At the GGA-PBEsol level, F at the Σ11 (113)[1-10] STGB in fcc Cu (1.18 solute atoms per nm²) (remark: the same calculation in r2SCAN missed its lab check) shows a ΔE_seg of the lowest-energy segregation site vs. the most stable bulk Cu site (negative = favourable) of -0.43 eV.